DFT-PBEsol run on monoclinic RbKPdBrCl3 (Pm, #6) finished: formation energy per atom = -1.39 eV atom⁻¹
DFT (r2SCAN) run on TlScF6 (R-3) (remark: without LO-TO splitting) finished: ω_max(Γ) = 581 cm-1